Ca3La3AlGa2Si3 (C2) by r²SCAN -> lowest optical phonon at the zone centre (negative if imaginary) 91.77 cm⁻¹
B$_{5}$N$_{2}$As$_{2}$Sb (R3m) by MACE-MPA-0 (machine-learned potential) -> volume 12 Å³ per atom